| compound | theory | stretched Si-H bond length in the TS geometry (bond breaking) [angstrom] | H–F distance in the transition state, forming bond [angstrom] | ν‡ (magnitude of the imaginary frequency, fixed slab) [1/cm] | q_ads(TS), net Bader charge [e] | ΔZPE‡ (forward) [eV] |
|---|---|---|---|---|---|---|
| reaction Si₂H₆* + F* → SiH₃SiH₂* + HF* on Mo/Si-terminated tetragonal MoSi₂(110) | rev-vdW-DF2 | 1.80 | 1.23 | 944 | -0.87 | -0.13 |